| compound | case | functional | result |
|---|---|---|---|
| second intermediate in the aqueous oxidation of the Si-H bond of Si(SiH3)2(OH)-H (a cluster model of silicon) by H2O2 with HCl | 3 further explicit waters, etchant at 1 mol/L, its parts already together, multistep oxidation; at this point: adduct | ωB97M-V/SMD//B3LYP-D4 | Si-H Wiberg bond order (bond to the leaving group) 0.93; central Si atomic charge (IAO) 0.61 e; IAO atomic charge on the departing H atom -0.14 e |
| first intermediate in the aqueous oxidation of the Si-H bond of SiF3-H by H2O2 with F⁻ | 3 further explicit waters, etchant at 1 mol/L, its parts already together, multistep oxidation; at this point: adduct | ωB97M-V/SMD//B3LYP-D4 | Si-H Wiberg bond order (bond to the leaving group) 0.83; central Si atomic charge (IAO) 1.79 e; IAO atomic charge on the departing H atom -0.25 e; Si-O Wiberg bond order (new bond) 0.59 |
| transition state in the aqueous oxidation of the Si-H bond of SiH2(CH3)-H (a cluster model of hydrogen-rich SiC or SiCO) by H2O2 | 3 further explicit waters, etchant at 1 mol/L, one-step oxidation; at this point: Si-O forms, H-O forms, Si-H breaks and O-O breaks | ωB97M-V/SMD//B3LYP-D4 | Si-H Wiberg bond order (bond to the leaving group) 0.70; central Si atomic charge (IAO) 0.94 e; IAO atomic charge on the departing H atom -0.15 e; Wiberg index for the partially formed Si-O bond 0.39 |
| the first intermediate in the aqueous cleavage of the Si-H bond of SiH(GeH3)2-H (a cluster model of SiGe) by OH⁻ with N(CH3)4⁺ | 3 further explicit waters, etchant at 1 mol/L, its parts already together, associative path; at this point: adduct | ωB97M-V/SMD//B3LYP-D4 | Si-H Wiberg bond order (bond to the leaving group) 0.90; central Si atomic charge (IAO) 0.68 e; IAO atomic charge on the departing H atom -0.17 e; Si-O Wiberg bond order (new bond) 0.48 |
| second transition state in the aqueous cleavage of the Si-H bond of Si(SiH3)2F-H (a cluster model of silicon) by water (helped by NH3) | 3 further explicit waters, etchant at 1 mol/L, associative path; at this point: Si-H breaks and H transfer | ωB97M-V/SMD//B3LYP-D4 | Si-H Wiberg bond order (bond to the leaving group) 0.24; central Si atomic charge (IAO) 1.03 e; IAO atomic charge on the departing H atom -0.28 e |
| intermediate in the aqueous cleavage of the Si-H bond of SiH(OH)2-H by HF2⁻ | 3 further explicit waters, etchant at 1 mol/L, associative path; at this point: adduct | ωB97M-V/SMD//B3LYP-D4 | Si-H Wiberg bond order (bond to the leaving group) 0.86; central Si atomic charge (IAO) 1.39 e; IAO atomic charge on the departing H atom -0.23 e; Si-F Wiberg bond order (new bond) 0.43 |
| the intermediate in the aqueous cleavage of the Si-H bond of Si(GeH3)3-H (a cluster model of SiGe) by F⁻ with NH4⁺ | 3 further explicit waters, etchant at 1 mol/L, its parts already together, associative path; at this point: adduct | ωB97M-V/SMD//B3LYP-D4 | Si-H Wiberg bond order (bond to the leaving group) 0.90; central Si atomic charge (IAO) 0.50 e; IAO atomic charge on the departing H atom -0.15 e; Si-F Wiberg bond order (new bond) 0.30 |
| first transition state in the aqueous oxidation of the Si-H bond of Si(SiH3)(PH2)(OH)-H (a cluster model of silicon with phosphorus) by peracetic acid | 3 further explicit waters, etchant at 1 mol/L, multistep oxidation; at this point: Si-O forms and H transfer | ωB97M-V/SMD//B3LYP-D4 | Si-H Wiberg bond order (bond to the leaving group) 0.87; central Si atomic charge (IAO) 0.89 e; IAO atomic charge on the departing H atom -0.18 e; Wiberg index for the partially formed Si-O bond 0.24 |
| the second transition state in the aqueous oxidation of the Si-H bond of Si(OSiH3)(SiH3)2-H (a cluster model of silicon's native oxide) by H2O2 with HF | 3 further explicit waters, etchant at 1 mol/L, its parts already together, multistep oxidation; at this point: H-O forms, Si-H breaks, O-O breaks and H transfer | ωB97M-V/SMD//B3LYP-D4 | Si-H Wiberg bond order (bond to the leaving group) 0.56; central Si atomic charge (IAO) 0.84 e; IAO atomic charge on the departing H atom -0.16 e |
| first transition state in the aqueous cleavage of the Si-H bond of SiH2(NH2)-H (a cluster model of hydrogen-rich nitride or polysilazane) by HF2⁻ | 3 further explicit waters, etchant at 1 mol/L, associative path; at this point: Si-F forms | ωB97M-V/SMD//B3LYP-D4 | Si-H Wiberg bond order (bond to the leaving group) 0.87; central Si atomic charge (IAO) 0.96 e; IAO atomic charge on the departing H atom -0.22 e; Wiberg index for the partially formed Si-F bond 0.17 |